[RPBE+D3] InGaAl10As12 [Amm2] (remark: doubtful: it includes the strain energy of another functional's geometry): E_mix (ref. GaAl5As6 and InAl5As6, both Pmm2) = 0.580 meV atom⁻¹